DFT results

compound & space group & case & functional & remark & result \\
\hline
Tl2HgGeBr6 & R3 & - & LDA & - & theoretical widest band gap in the vicinity of the Fermi level 0.556 eV; theoretical E$_{gap}$ (HOMO-LUMO) 0.556 eV \\
Fe2AlCd11 & Cm & - & WC & - & net spin moment 0.30 μ_B/atom \\
WCo$_{8}$(001) slab & I4/mmm, No. 139 & 7.0 Å slab & r2SCAN & - & net spin moment 1.42 μ_B/atom \\
Mn3Co & P63/mmc & Ni substituting for Mn, 1 in 18 & LDA & doubtful: it includes the strain energy of another functional's geometry & energy of substitution 0.21 eV \\
YGeS(100) slab & I4/mmm, No. 139 & 3.7 Å slab & LDA & doubtful: it includes the strain energy of another functional's geometry & γ$_{surf}$ 1.03 J m⁻² \\
RuGeSi & P4/nmm & (001) surface, 10.7 Å film & PET-MAD-S 1.6 (machine-learned potential) & - & γ$_{surf}$ 0.99 J m⁻² \\
SrNi2Ga9 & P6/mmm & Pb substituting for Ga (2-fold site), 1 in 18 & MS-B86bl & - & DOS within ~0.4 eV of E$_{F}$ 0.367 states/eV per atom \\
RbGeO$_{6}$I & P312, No. 149 & neutral oxygen vacancy defect, supercell size: 27 atoms, reference: pure elements & r²SCAN+rVV10 & - & E$_{form}$ 1.79 eV \\
Hf$_{3}$NbAl$_{8}$ & Cm, No. 8 & gallium dopant on an aluminum site (site 2 of 4), 1/24 substitution & OFR2 & doubtful: it includes the strain energy of another functional's geometry & energy of substitution 0.05 eV \\
Hf$_{3}$Si$_{2}$(100) slab & P4/mbm, No. 127 & 10.5 Å slab & BEEF-vdW & - & WF 4.04 eV \\
Hf$_{5}$GaSb$_{3}$ & P6$_{3}$/mcm, No. 193 & tin dopant on an antimony site, 1/12 substitution & r2SCAN & - & energy of substitution 0.08 eV \\
In$_{2}$SbAsS$_{6}$Se$_{2}$ & P1, No. 1 & - & PET-OMAD-S (machine-learned potential) & - & v$_{t}$ (polycrystal) 1.488 km/s; Debye temperature from elastic constants 164.0 K \\
Au$_{2}$Cu$_{8}$Ge & - & thin (100)-oriented layer, approximately 13 Å thick, indexed in the unit cell of the ordered structure & v2-sregTM & - & DOS within ~0.2 eV of E$_{F}$ 0.346 states/eV per atom \\
HfRhAs(010) slab & Pnma, No. 62 & 7.8 Å slab & AM05 & doubtful: it includes the strain energy of another functional's geometry & γ$_{surf}$ 2.12 J m⁻² \\
Al6AsP5 & R3 & - & TASK & doubtful & RI at 193 nm 2.472 \\
Hf$_{2}$TiInN & P4/mmm, No. 123 & tungsten dopant on a titanium site, 1/6 substitution & PET-OMAD-S (machine-learned potential) & - & energy of substitution 1.53 eV \\